Calculated properties

Formula; Space group; Functional; Energy relative to the I-4 order [meV/atom]
LiAgIn2Se4 (lithium silver indium selenide); Ama2, no. 40; DFT-PBEsol; 42.20